PBEsol on HSE06 geometries run on beta-trisilicon tetranitride, Re_Si center, charge 0, spin 1/2, about Cs symmetry, nucleus: Re with 5 N at 1.89 to 2.58 Å, part of the defect and with the most spin (remark: transition-metal guests' couplings missed their lab check; the orbital term is left out, and may be large) finished: anisotropic ¹⁸⁷Re hyperfine constant b (A∥ = a + 2b) = -206 MHz